r²SCAN predicts that cleavage through a sheet of Te on Al sites in the (111) plane of Al in Fm-3m (3.63 Te per nm² or 1 per 4 primitive cells of the plane, neutral cell, cut between atomic planes 2.30 Å apart) (remark: the guests' form in the crystal is probably only metastable) has an unrelaxed E_sep (opening δ = 0.25 Å) of 0.078 J m⁻², an unrelaxed E_sep (opening δ = 0.45 Å) of 0.229 J m⁻², an unrelaxed E_sep (opening δ = 0.65 Å) of 0.390 J m⁻², an unrelaxed E_sep (opening δ = 0.9 Å) of 0.570 J m⁻², an unrelaxed E_sep (opening δ = 1.4 Å) of 0.844 J m⁻² and an unrelaxed E_sep (opening δ = 2.2 Å) of 1.092 J m⁻².

PBEsol gives decohesion at a (0001) layer of rhenium atoms substituting for cobalt in Co (cobalt) in P63/mmc, hexagonal (Re coverage 4.78 atoms nm⁻² or 1 per 4 primitive 1×1 cells, no net cell charge, cleavage through a 1.98 Å interlayer gap) an unrelaxed E_sep (opening δ = 0.25 Å) of 0.463 J m⁻², an unrelaxed E_sep (opening δ = 0.45 Å) of 1.167 J m⁻², an unrelaxed E_sep (opening δ = 0.54 Å) of 1.512 J m⁻², an unrelaxed E_sep (opening δ = 0.65 Å) of 1.930 J m⁻², an unrelaxed E_sep (opening δ = 0.9 Å) of 2.815 J m⁻² and an unrelaxed E_sep (opening δ = 1.4 Å) of 4.100 J m⁻².

r²SCAN predicts that (100) cleavage of Ir (iridium) in Fm-3m, cubic (cleaved between atomic layers spaced 1.92 Å apart) has an unrelaxed E_sep (opening δ = 1.05 Å) of 4.052 J m⁻², an unrelaxed E_sep (opening δ = 1.4 Å) of 5.050 J m⁻², an unrelaxed E_sep (opening δ = 1.9 Å) of 5.891 J m⁻², an unrelaxed E_sep (opening δ = 2.6 Å) of 6.393 J m⁻², an unrelaxed E_sep (opening δ = 3.6 Å) of 6.591 J m⁻² and a rigid separation energy in the large-separation limit of 6.638 J m⁻².

r²SCAN predicts that cleavage through a sheet of Ta on Cu sites in the (111) plane of Cu in Fm-3m (4.52 Ta per nm² or 1 per 4 primitive cells of the plane, neutral cell, cut between atomic planes 2.06 Å apart) has an unrelaxed E_sep (opening δ = 2.2 Å) of 2.966 J m⁻² and a rigid separation energy in the large-separation limit of 3.233 J m⁻².

r²SCAN gives decohesion at a (111) layer of beryllium atoms substituting for rhodium in Rh (rhodium) in Fm-3m, cubic (Be coverage 4.0 atoms nm⁻² or 1 per 4 primitive 1×1 cells, no net cell charge, cleavage through a 2.19 Å interlayer gap) a rigid separation energy in the large-separation limit of 4.628 J m⁻².

r²SCAN gives (10-10) cleavage of AlN (aluminum nitride) in P63mc, hexagonal (WZ, layer spacing at cut 1.79 Å, both faces Al–N terminated) an unrelaxed E_sep (opening δ = 0.15 Å) of 0.240 J m⁻², an unrelaxed E_sep (opening δ = 0.3 Å) of 0.777 J m⁻², an unrelaxed E_sep (opening δ = 0.45 Å) of 1.426 J m⁻², an unrelaxed E_sep (opening δ = 0.6 Å) of 2.089 J m⁻², an unrelaxed E_sep (opening δ = 0.8 Å) of 2.908 J m⁻² and an unrelaxed E_sep (opening δ = 1.05 Å) of 3.763 J m⁻².

r²SCAN gives (10-10) cleavage of Be (beryllium) in P63/mmc, hexagonal (cleaved between atomic layers spaced 1.31 Å apart) an unrelaxed E_sep (opening δ = 1.05 Å) of 2.868 J m⁻², an unrelaxed E_sep (opening δ = 1.4 Å) of 3.422 J m⁻², an unrelaxed E_sep (opening δ = 1.9 Å) of 3.752 J m⁻², an unrelaxed E_sep (opening δ = 2.6 Å) of 3.945 J m⁻², an unrelaxed E_sep (opening δ = 3.6 Å) of 4.058 J m⁻² and a rigid separation energy in the large-separation limit of 4.098 J m⁻².

r²SCAN predicts that cleavage through a sheet of interstitial F in the (111) plane of Si in Fd-3m (1.95 F per nm² or 1 per 4 primitive cells of the plane, neutral cell, cut between atomic planes 2.36 Å apart) has a rigid separation energy in the large-separation limit of 2.423 J m⁻².

r²SCAN predicts that (110) cleavage of Ag (silver) in Fm-3m, cubic (cleaved between atomic layers spaced 1.45 Å apart) has an unrelaxed E_sep (opening δ = 1.4 Å) of 1.398 J m⁻², an unrelaxed E_sep (opening δ = 1.9 Å) of 1.738 J m⁻², an unrelaxed E_sep (opening δ = 2.6 Å) of 2.005 J m⁻², an unrelaxed E_sep (opening δ = 3.6 Å) of 2.153 J m⁻² and a rigid separation energy in the large-separation limit of 2.202 J m⁻².

r²SCAN gives (11-20) cleavage of Al2O3 (alumina) in R-3c, rhombohedral (corundum phase, O termination on both faces, interlayer spacing 0.54 Å at the cleavage plane) an unrelaxed E_sep (opening δ = 1.4 Å) of 4.927 J m⁻², an unrelaxed E_sep (opening δ = 1.9 Å) of 5.557 J m⁻², an unrelaxed E_sep (opening δ = 2.6 Å) of 5.908 J m⁻², an unrelaxed E_sep (opening δ = 3.6 Å) of 6.046 J m⁻² and a rigid separation energy in the large-separation limit of 6.073 J m⁻².